Computed values

According to r2SCAN, Mo_Si at the Si core of the basal-plane 30° Shockley partial dislocation in SiC (silicon carbide) [P6_3mc, hexagonal] (4H polytype, Burgers vector 1/3⟨1-100⟩, line along ⟨11-20⟩, glide plane (0001), core structure: glide set, with its core atoms paired along the line, one defect per 12.3 Å of line) (remark: not checked against measurements) has a (+1/0) transition level above the bulk valence band maximum for the defect at the dislocation core of 0.99 eV, a (0/-1) transition level above the bulk valence band maximum for the defect at the dislocation core of 2.39 eV, a bulk defect level (+2/+1) above Ev of 0.33 eV and a bulk defect level (+1/0) above Ev of 0.88 eV. At the r2SCAN level, V_In at the In core of the 30° Shockley partial dislocation in InP (indium(III) phosphide) [F-43m, cubic] (Burgers vector 1/6⟨112⟩, line along ⟨110⟩, glide plane (111), core structure: glide set, with its core atoms paired along the line, one defect per 16.7 Å of line) (remark: not checked against measurements; a neighbour fills the vacancy at the core or in the bulk) shows a bulk defect level (+3/+1) above Ev of 0.07 eV and a bulk defect level (+1/-3) above Ev of 0.80 eV.